Computed values

formula; space group; method; volume [Å³ per atom]
MgZrSe2; P63/mmc, #194; r2SCAN meta-GGA; 20.3